DFT results

crystal & symmetry & case & method & remark & result & experimental value \\
\hline
CuNi$_3$ & No. 139 & C interstitial (C$_{\mathrm{i}}$) & r2SCAN & - & binding energy (BE) of one additional C atom -0.88 eV; lattice volume expansion due to a single carbon interstitial 7.5 Å3; change in total magnetization of the cell upon insertion of one C atom -2.29 Bohr magnetons & - \\
Sm$_2$C$_2$Te & No. 12 & (111) surface, slab: large & the study of adsorption in HSE06 (starting from r2SCAN's structures) & - & HSE06 adsorption energy of H 0.16 eV & - \\
NiY$_2$Tb & No. 62 & - & r2SCAN & - & B$_0$ 52 GPa & - \\
Ti$_4$N$_5$ & No. 87 & single sodium impurity atom & r2SCAN & - & enthalpy of solution of Na 0.91 eV; heat of solution of sodium at its solubility limit 1.96 eV; Na-induced volume change per dopant atom 10.2 Å3 & - \\
NiAs-type PdSb & - & - & r2SCAN & - & B$_0$ 115 GPa & - \\
Rb3Hg2Cl2F5 & I4/mmm & - & r2SCAN & - & net magnetic moment μ 0.00 μ_B/atom & - \\
Nb$_2$C & No. 164 & single sulfur impurity atom & r2SCAN & - & enthalpy of solution of S substituting for C -1.03 eV; heat of solution of sulfur on the carbon sublattice at the solubility limit 1.37 eV; ΔV per S-for-C substitution 7.9 Å3 & - \\
BaP$_2$ & No. 14 & - & r2SCAN & - & donor level depth E$_C$ − E$_D$ (hydrogenic model) 27.6 meV; donor Bohr radius 14.0 Å; static dielectric constant for point-charge screening 18.8 & - \\
Sn$_4$In$_8$Cd$_3$RuAs$_{16}$ & No. 119 & - & r2SCAN+rVV10 & the magnetic order is undecided & net magnetic moment μ 0.00 μ_B/atom & - \\
PtNiGe$_2$ & No. 11 & (001) surface, spin-unpolarized & r2SCAN & - & γ$_{surf}$ 1.37 J/m^2 & - \\
hexagonal K3Bi & P63/mmc & - & optB86b-vdW & - & formation energy -0.43 eV atom⁻¹ & formation enthalpy -226.4 kJ/mol \\
Mg4NiCu & P6222 & compare: mixture & PBEsol & - & PBEsol band gap 0.00 eV & - \\
Ga$_2$CdCl$_8$ & No. 7 & - & r2SCAN+rVV10 & - & B$_0$ 14 GPa & - \\
Al$_3$O$_3$N & No. 166 & (11$\bar{2}$0) surface & r2SCAN+rVV10 & - & γ$_{surf}$ 2.71 J/m^2 & - \\
α-AgSO$_4$ & No. 15 & - & HSE06 & - & calculated minimum direct band gap 1.95 eV & - \\
Dy$_4$Te$_3$S$_4$ & No. 12 & - & r2SCAN & 4f moments left out & net magnetic moment μ 0.00 μ_B/atom & - \\
CoV$_6$Ge & No. 200 & - & r2SCAN & - & shear modulus G 96 GPa; Young modulus 248 GPa & - \\
Ta$_2$ThO$_7$ & No. 12 & - & an optimally tuned hybrid (PBE-based) & - & tuned short-range Fock exchange fraction α 24.6 %; quadratic spread of the Wannier function used to tune the functional 1.09 Å² & - \\
Au$_4$Ba$_7$P & No. 8 & - & r2SCAN & - & density 6.12 g/cm^3; energy relative to the most stable decomposition products 44 meV atom⁻¹; energy of cohesion 3.37 eV atom⁻¹; DOS at the Fermi level 0.74 per eV per atom & - \\
NdHBr₂ & P6₃/mmc, no. 194 & - & r2SCAN+rVV10 & - & atomic volume 24.0 Å³/atom & - \\
HfTeO$_5$ & No. 14 & - & r2SCAN & - & net magnetic moment μ 0.00 μ_B/atom & - \\
Mn$_2$LaPN & No. 63 & - & r2SCAN & - & net magnetic moment μ 0.00 μ_B/atom & - \\
Sr2Pt7AlP3 & I-4m2 & - & r2SCAN & - & formation energy -0.97 eV atom⁻¹ & - \\
Sc$_2$GeTe$_4$ & No. 12 & (100) surface & r2SCAN & - & γ$_{surf}$ 0.11 J/m^2 & - \\